formula	symmetry	functional	calculated electronic band gap [eV]
ordered NaCl0.5I0.5	I-42d	mTASK	8.21